Si, substitutional antimony atom paired with the chlorine interstitial (Sb_Si–Cl_i), spin-polarized, total moment 1 μB at charge state +1 and 0 μB at charge state 0, not the lowest-energy structure but a metastable one at charge state 0 by hybrid DFT (HSE06) (remark: one charge is never the lowest (negative U); the pair isn't bound at some charges) => mass-weighted displacement ΔQ between the charge states (+1/0) 6.79 amu^½ Å, largest displacement of an atom between the charge states (+1/0) 0.92 Å